Within optB86b-vdW, tetragonal AgGaSeTe (P4/mmm) is found to have a calculated VBM–CBM gap of 0.00 eV. Within GW (G₀W₀@PBEsol), Al3GaAs4 (P-43m) (-2.25% biaxial strain in the (111) plane) is found to have a calculated E$_g$^dir of 1.620 eV. Measurements on unstrained Ga0.25Al0.75As (alloy, F-43m) find a smallest direct gap of 2.42 eV (300 K, Schottky barrier photoresponse).